Calculated properties

Task: estimate the diffusion Monte Carlo on cohesion (with LDA's fixed nodes) result for hexagonal LiBe3AlC2H2 (space group P6_3mc, hexagonal).
Answer: cohesive energy E_coh from diffusion quantum Monte Carlo 4.16 eV/atom

Q: What does diffusion Monte Carlo on cohesion (with LDA's fixed nodes) give for Cs3K7BaSb4 (space group R3m)?
A: The cohesive energy E_coh from diffusion quantum Monte Carlo is 2.00 eV/atom.

Q: What does r²SCAN+rVV10 give for monoclinic GeMo2O7 (space group C2, monoclinic)?
A: The mass density is 5.31 g/cm³ and the cohesive energy E_c is 5.51 eV/atom.

Task: estimate the r²SCAN+U result for monoclinic copper germanate (space group Cc, monoclinic).
Answer: mass density 6.44 g/cm³ and signed distance to the hull of all other phases (positive above) 125 meV atom⁻¹
Measurements on CuGeO3 (Pmma) find a density of 5.11 g/cm³.